Simulation summary

At the r²SCAN+rVV10 level, monoclinic sodium uranium plutonium selenide Na2UPu2Se6 (C2/m, No. 12) shows an electron effective mass of 7.90 m₀.

According to r²SCAN+rVV10, orthorhombic AsCl5 (Pmmn, No. 59) has an electron effective mass of 0.86 m₀.

At the r²SCAN+rVV10 level, Cs2LaYSe4 (P2/m) shows an electron effective mass of 0.55 m₀.

At the DFT-r2SCAN level, La5B4N9 (Pbcm) shows an electron effective mass of 1.40 m₀.

At the r²SCAN+rVV10 level, C9H8CuN4O3 (P-1) shows an electron effective mass of 48.00 m₀.

According to r²SCAN+rVV10, CsNbSe3 (Cmc21) has an electron effective mass of 1.10 m₀.

According to r²SCAN+rVV10, C12H10O2S2 (P21/c) has an electron effective mass of 1.90 m₀.

At the r²SCAN+rVV10 level, monoclinic C7H3CdNO4 (P2_1/c, No. 14) shows an electron effective mass of 12.00 m₀.